## delta-Ni₂Al₃, strained +0.75% in shear between [0001] and [112̄0]
MEAM (force field) results
lowest zone-center optical phonon frequency (negative if imaginary): 201.9 cm-1

## AgLi₂AsS₄ in I4̄2m
PET-OMat-S (machine-learned potential) results
lowest zone-center optical phonon frequency (negative if imaginary): 52.72 cm-1

## In₂Bi₂S₅O in P1
DFT (r2SCAN) results
lowest zone-center optical phonon frequency (negative if imaginary): 44.41 cm-1
⟨ε∞⟩: 8.898
mean long-wavelength refractive index: 2.983

## SiGe in R-3m, +1% biaxial strain in the (11-20) plane
GFN1-xTB (tight binding) results
lowest zone-center optical phonon frequency (negative if imaginary): 49.37 cm-1

## Sn₂Ba in Imma
DFT-PBEsol results
lowest zone-center optical phonon frequency (negative if imaginary): 53.91 cm-1

## Ir₆WZr in P6̄m2
hybrid DFT (HSE06) results
lowest zone-center optical phonon frequency (negative if imaginary): 109.2 cm-1

## SnRbH in P2₁/m
DFT (r2SCAN) results
lowest zone-center optical phonon frequency (negative if imaginary): 60.81 cm-1

## NbCsCl₆ in R3̄, under 6 GPa pressure
PET-MAD-S 1.6 (machine-learned potential) results
lowest zone-center optical phonon frequency (negative if imaginary): 78.91 cm-1

## ScAlN2 in Pmn21
DFT (r2SCAN) results
lowest zone-center optical phonon frequency (negative if imaginary): 173.0 cm-1
average lattice thermal conductivity at room temperature: 51.73 W/mK
κl,avg (300 K, no isotope scattering): 51.76 W/mK

## ordered Hf₀.₂₅Zr₀.₇₅Au₂ in Immm
DFT (r2SCAN) results
lowest zone-center optical phonon frequency (negative if imaginary): 40.06 cm-1

## GdMnCo4 in F-43m
DFT (r2SCAN) results
remark: not the ground state
lowest zone-center optical phonon frequency (negative if imaginary): 131.6 cm-1

## Al₂Ga₄BAs₇ in R3m
PET-OMAD-S (machine-learned potential) results
lowest zone-center optical phonon frequency (negative if imaginary): 34.40 cm-1
average lattice thermal conductivity at room temperature: 13.70 W/mK
phonon thermal conductivity perpendicular to the c-axis at room temperature: 14.91 W/mK
lattice contribution to the c-axis thermal conductivity at room temperature: 11.28 W/mK
κl,avg (300 K, no isotope scattering): 13.84 W/mK

## Pb3S2Se in P-3m1
PET-MAD-S 1.6 (machine-learned potential) results
lowest zone-center optical phonon frequency (negative if imaginary): 40.14 cm-1

## GaZnCsF₆ in P312
DFT (r2SCAN) results
lowest zone-center optical phonon frequency (negative if imaginary): 57.34 cm-1
⟨ε∞⟩: 2.023
mean long-wavelength refractive index: 1.423
ne − no: -0.020

## CdAg₂SiS₄ in Pmn2₁, (010) in-plane biaxial strain of -1.2%
DFT-PBEsol results
lowest zone-center optical phonon frequency (negative if imaginary): 31.69 cm-1

## CaMgAgAuCd in C2221, on the lattice of CaMgAgAuZn
PET-OMAD-S (machine-learned potential) results
lowest zone-center optical phonon frequency (negative if imaginary): 16.35 cm-1